Crystal  Space group  System  Theory  Remark  Result
Sn₂RbAsBr₂  P6̄m2, hexagonal  Snᵢ⁰ center, 24-atom cell, from the pure elements  PW91  doubtful: it includes the strain energy of another functional's geometry  defect formation energy 1.22 eV
SbBN$_2$ (11$\bar{2}$0)  #160  film thickness 7.2 Å  GGA-PBEsol  doubtful: the cells may differ in a second way, such as a distortion that only some of them made, so their differences needn't come from the stated change  valence band maximum below the vacuum level 4.43 eV
ordered W$_{0.75}$Mo$_{0.25}$O$_3$  #75  vanadium at the W position (site 1 of 3), 1-in-6 replacement  r²SCAN  -  substitution energy 2.11 eV
Mg$_3$Se$_2$S  #36  -  r²SCAN  -  mass per unit volume 2.920 g/cm³; mean NN distance 2.491 Å; unit-cell edge length a 12.46 Å; b-axis length 7.185 Å; cell parameter along the c axis 6.680 Å; mean bond length at the Mg site for 4-fold coordination 2.531 Å